* HfTi3S4O4 [Cmmm]: DFT (PBE) calculated band gap 0.00 eV
* W2RuFe3 [Ama2]: MACE-MPA-0 (machine-learned potential) lowest optical phonon at the zone centre (negative if imaginary) 71.23 cm⁻¹
* MoV3O8 [Cm], P = 9 GPa: vdW-DF-C09 calculated band gap 0.00 eV
* In2TeS [Fmmm], under biaxial strain of -0.8% in the (001) plane: DFT (PBEsol) calculated band gap 0.00 eV